Simulation summary

rutile SnO2 (P42/mnm), Ru on Sn's site | DFT-r2SCAN | closest ruthenium–oxygen distance, charge state +1: 1.96 Å | off-center distance of the Ru dopant, charge state +1: 0.00 Å | closest ruthenium–oxygen distance, charge state 0: 1.99 Å | off-center distance of the Ru dopant, charge state 0: 0.00 Å